Formula  Space group  System  Theory  Remark  Result
CdMgS2  R-3m  -  RS-DDH  -  computed minimum vertical band gap 2.892 eV
B5N2P2As  Imm2  -  HISS  -  computed minimum vertical band gap 2.117 eV
Al2GaSb3  P3m1  at 4 gigapascals  evGW0@r2SCAN  -  computed minimum vertical band gap 1.706 eV
SrBa3Ge2Se8  Pm  -  B3LYP  -  computed minimum vertical band gap 2.798 eV
Ga3InZn2O8  R-3m  -  DSH  -  computed minimum vertical band gap 5.116 eV
ZnHg2SnTe4  P3m1  -  evGW0@r2SCAN  doubtful  computed minimum vertical band gap 0.572 eV
Al6GaSb7  R3m  -  GW (G0W0@PBE)  -  computed minimum vertical band gap 1.361 eV
PdO2  P63mc  biaxially strained by +1.5% in the (0001) plane  HSE06+D3(BJ)  -  computed minimum vertical band gap 2.844 eV
NbLaBa2O6  R-3  -  HSE06  -  computed minimum vertical band gap 4.711 eV
SnCsF2Br  Cm  uniaxially strained by +1.5% along [010]  LDA  -  computed minimum vertical band gap 2.864 eV
SrSnS3  C2/m  -  HSEsol  -  computed minimum vertical band gap 1.429 eV; harmonic average of the effective mass of holes over crystal directions 0.575 m_e
RbLiTlSb  R3m  -  PBEsol  -  computed minimum vertical band gap 0.968 eV
SnCdPb4Te6  P-3m1  -  HSE06  -  computed minimum vertical band gap 0.979 eV
ZnMgLi2N2  R3m  applied [11-20]–[1-100] shear of +1.5%  DSH  -  computed minimum vertical band gap 3.125 eV
AlFrTe2  P63/mmc  -  HSE06  -  computed minimum vertical band gap 1.583 eV; harmonic average of the effective mass of holes over crystal directions 0.473 m_e
AuRbS2  Pmmm  keeping the KAuS2 lattice  PBE0  -  computed minimum vertical band gap 2.651 eV